First-principles data

Calculations on cubic magnesium peroxide with r²SCAN yield an average volume per atom of 9.4 Å³ per atom.